Formula & System & Functional & Remark & Result \\
\hline
Al-substituted rutile TiO2 (16-f.u. supercell, 2 Al_Ti, 1 oxygen vacancy) & lowest arrangement found, (100) film at -2% biaxial strain, space group Cm, the ideal rutile cell's axes, single domain at 0 K and fixed strain & PBEsol & the same calculation in r2SCAN+rVV10 missed its lab check; the rutile cell can't hold a distortion that may lower it; the cell is polar, so this may be a frozen ferroelectric's response; undoped rutile TiO2 comes out much too soft & permittivity between fields of ±1 MV/cm (normal to the film) 96.4; polarization induced by 1 MV/cm (normal to the film, in the stiffer sense) 8.22 μC/cm²; energy density stored at 1 MV/cm (normal to the film, in the stiffer sense) 3.78 J/cm³ \\
perovskite BaTiO3 & (001) film at +1% biaxial strain, space group Amm2, pseudocubic axes a ≤ b, single domain at 0 K and fixed strain & r2SCAN+rVV10 with PBEsol's Born charges and ε∞ & this method missed its lab check; the cell is polar, so this may be a frozen ferroelectric's response & permittivity between fields of ±1 MV/cm (normal to the film) 183; polarization induced by 1 MV/cm (normal to the film) 16.12 μC/cm²; energy density stored at 1 MV/cm (normal to the film) 4.82 J/cm³ \\
MgO (rock salt) & monodomain epitaxial (111) film, misfit strain +1%, R-3m symmetry, a ≤ b ≤ c in pseudocubic notation, at 0 K and constant strain & PBEsol & not checked against measurements; r2SCAN+rVV10 misses the rise in permittivity seen in real (Be,Mg)O films & permittivity between fields of ±1 MV/cm (normal to the film) 10.6; polarization induced by 1 MV/cm (normal to the film) 0.85 μC/cm²; energy density stored at 1 MV/cm (normal to the film) 0.42 J/cm³ \\
Sc-substituted rutile TiO2 (8-f.u. supercell, 2 Sc_Ti, 1 oxygen vacancy) & coherent (101) epitaxy on SnO2, most stable of the configurations tested, P1, ideal rutile setting, single-domain state at 0 K, strain held fixed & r2SCAN+rVV10 with PBEsol's Born charges and ε∞ & this method missed its lab check; undoped rutile TiO2 comes out much too soft & permittivity between fields of ±1 MV/cm (normal to the film) 39.2; polarization induced by 1 MV/cm (normal to the film, in the stiffer sense) 3.38 μC/cm²; energy density stored at 1 MV/cm (normal to the film, in the stiffer sense) 1.68 J/cm³ \\
rutile-structured TiO2 & (001) film clamped to the lattice of RuO2, space group P42/mnm, the ideal rutile cell's axes a ≤ b, single domain at 0 K and fixed strain & r2SCAN+rVV10 with PBEsol's Born charges and ε∞ & this method missed its lab check; undoped rutile TiO2 comes out much too soft & permittivity between fields of ±1 MV/cm (normal to the film) 221; polarization induced by 1 MV/cm (normal to the film) 19.52 μC/cm²; energy density stored at 1 MV/cm (normal to the film) 9.28 J/cm³ \\
Sr3Ti2O7 in the Ruddlesden-Popper structure & (001) film clamped to the lattice of LaNiO3, space group Ccce, the ideal Ruddlesden-Popper cell's axes a ≤ b, single domain at 0 K and fixed strain & r2SCAN+rVV10 with PBEsol's Born charges and ε∞ & this method missed its lab check & permittivity between fields of ±1 MV/cm (normal to the film) 35.2; polarization induced by 1 MV/cm (normal to the film) 3.02 μC/cm²; energy density stored at 1 MV/cm (normal to the film) 1.51 J/cm³ \\
Zr-substituted rutile TiO2 (1 Zr_Ti per 8-f.u. cell) & monodomain C2/m phase under (110) epitaxial strain of 0%, referred to ideal rutile axes a ≤ b, fixed-strain response at 0 K & LDA & the same calculation in r2SCAN+rVV10 missed its lab check; for one orientation of the dopants; undoped rutile TiO2 comes out much too soft & permittivity between fields of ±1 MV/cm (normal to the film) 125; polarization induced by 1 MV/cm (normal to the film) 10.96 μC/cm²; energy density stored at 1 MV/cm (normal to the film) 5.21 J/cm³ \\
anatase TiO2 with 1 Ga for Ti and 1 interstitial Li in 16 formula units & lowest arrangement found, stress-free, space group C2, the ideal anatase cell's axes a ≤ b, single domain at 0 K and fixed strain & r2SCAN+rVV10 with PBEsol's Born charges and ε∞ & this method missed its lab check & permittivity between fields of ±1 MV/cm (along b) 58.1; polarization induced by 1 MV/cm (along b, in the stiffer sense) 5.03 μC/cm²; energy density stored at 1 MV/cm (along b, in the stiffer sense) 2.50 J/cm³; polarization induced by 1 MV/cm (along b, in the softer sense) 5.07 μC/cm²; energy density stored at 1 MV/cm (along b, in the softer sense) 2.53 J/cm³ \\
Sr3Hf2O7 in the Ruddlesden-Popper structure & (001)-oriented single-domain C2/c film, misfit strain um = -2%, parent RP axes ordered a ≤ b, 0 K, fixed-strain boundary conditions & PBEsol & not checked against measurements & permittivity between fields of ±1 MV/cm (normal to the film) 17.7; polarization induced by 1 MV/cm (normal to the film) 1.48 μC/cm²; energy density stored at 1 MV/cm (normal to the film) 0.74 J/cm³ \\
BaSnO3 perovskite & monodomain epitaxial (111) film, misfit strain -2%, C2/c symmetry, a ≤ b ≤ c in pseudocubic notation, at 0 K and constant strain & PBEsol & not checked against measurements; its symmetry isn't settled & permittivity between fields of ±1 MV/cm (normal to the film) 20.3; polarization induced by 1 MV/cm (normal to the film) 1.71 μC/cm²; energy density stored at 1 MV/cm (normal to the film) 0.85 J/cm³ \\
rutile TiO2 with 1 Y for Ti and 1 P for Ti in 8 formula units & lowest arrangement found, stress-free, space group P1, the ideal rutile cell's axes a ≤ b, single domain at 0 K and fixed strain & LDA & the same calculation in r2SCAN+rVV10 missed its lab check; the cell is polar, so this may be a frozen ferroelectric's response; undoped rutile TiO2 comes out much too soft & permittivity between fields of ±1 MV/cm (along b) 49.3; polarization induced by 1 MV/cm (along b, in the stiffer sense) 4.13 μC/cm²; energy density stored at 1 MV/cm (along b, in the stiffer sense) 2.05 J/cm³; polarization induced by 1 MV/cm (along b, in the softer sense) 4.41 μC/cm²; energy density stored at 1 MV/cm (along b, in the softer sense) 2.23 J/cm³ \\
rutile-structured TiO2 & (100) film clamped to the lattice of IrO2, space group Pnn2, the ideal rutile cell's axes, single domain at 0 K and fixed strain & LDA & the same calculation in r2SCAN+rVV10 missed its lab check; the cell is polar, so this may be a frozen ferroelectric's response; undoped rutile TiO2 comes out much too soft & permittivity between fields of ±1 MV/cm (normal to the film) 79.7; polarization induced by 1 MV/cm (normal to the film) 6.97 μC/cm²; energy density stored at 1 MV/cm (normal to the film) 3.47 J/cm³ \\